Calculated properties

Zr3N (space group R-3c) | r2SCAN-L | cell volume per atom: 18 Å^3/atom